rev-vdW-DF2 run on Si(001)-(2×1) surface terminated with hydrogen except at the reaction site, band of the bend of GeH bonded to three Si (2 modes per cell) at the reacting site before the step I* + H* → HI(g) (at facing atoms of two dimer rows (Si-I and Ge-H)), 2.4 nm² cell (remark: not checked against measurements) finished: infrared intensity (per cell, field normal to the surface) = 0.3 km/mol
rev-vdW-DF2 run on α-cristobalite SiO2(101) with 4.9 single silanols per nm², band of the bend of OH bonded to Si (mixed with the motion of the slab's own bonds; Si-O stretch of OH bonded to Si; 2 modes per cell) at the reacting site before the step O-H* + Hf(MeCp)2Me(OMe) → O-Hf(MeCp)2(OMe)* + CH4, 1.6 nm² cell (remark: not checked against measurements) finished: infrared intensity (per cell, field normal to the surface) = 11 km/mol
DFT (PBEsol) run on NH2/NH-terminated β-Si3N4(0001) (6.0 NH2 nm⁻², 6.0 NH nm⁻²), band of the rock of CH3 bonded to N (mixed with the antisymmetric deformation of CH3 bonded to N; the highest in wavenumber of 4 such; one mode per cell) at the reacting site after the step N-H* + SiMe3(NMe2) → N-SiMe2(NMe2)* + CH4, 1.5 nm² cell (remark: not checked against measurements; the product may have lower forms) finished: infrared intensity (per cell, field normal to the surface) = 13 km/mol